DFT results

Crystal & Space group & System & Method & Remark & Result \\
\hline
Ta$_{2}$TiCr$_{2}$C$_{5}$ & R3m & vanadium replacing Ti, sublattice concentration 1/4 & MS-PBEl & not the ground state & DOS within ~0.4 eV of E$_{F}$ 0.327 states/eV per atom; spin polarization P close to the Fermi level 24.55 %; net spin magnetisation per cell 18.14 μ_B; largest atomic spin magnetic moment 2.359 μ_B \\
SnAg$_{2}$PdMg$_{4}$ & C2/m & - & MGGAC & - & DOS within ~0.4 eV of E$_{F}$ 0.261 states/eV per atom \\
NiCo$_{5}$S$_{8}$ & I$\bar{4}$m2 & - & r2SCAN+rVV10 & - & DOS within ~0.4 eV of E$_{F}$ 0.581 states/eV per atom \\
Cu$_{5}$AsSe$_{6}$ & C2/m & - & v2-sregTM & - & DOS within ~0.4 eV of E$_{F}$ 0.487 states/eV per atom \\
TaZr$_{7}$C$_{4}$N$_{4}$ & Pm & neutral vacancy on the N sublattice (site 3 of 4), 32-atom host supercell & HSE06 & - & DOS within ~0.4 eV of E$_{F}$ 0.251 states/eV per atom \\
TaSnTiS$_{6}$ & Cm & neutral vacancy on the S sublattice (next to 2 Sn and 1 Ti), 27-atom host supercell & HSE06+D3(BJ) & - & DOS within ~0.4 eV of E$_{F}$ 0.198 states/eV per atom \\
BiPtBaO$_{6}$ & P312 & - & optB86b-vdW & - & DOS within ~0.4 eV of E$_{F}$ 0.622 states/eV per atom \\
Sc$_{3}$C$_{2}$Sb & P6$_{3}$/mmc & neutral vacancy on the Sc sublattice (3-fold site), 36-atom host supercell & PBEsol & - & DOS within ~0.4 eV of E$_{F}$ 0.554 states/eV per atom \\